Formula  Space group  experimental value  Functional  Remark  Energy of formation [eV per atom]
A15 V$_{3}$Si  Pm-3n  formation enthalpy -36.9 kcal/mol (298 K)  WC  doubtful: it includes the strain energy of another functional's geometry  -0.50
Sr$_{2}$Zr$_{2}$Se$_{3}$Te$_{3}$  Amm2  -  DFT-PBE  -  -1.31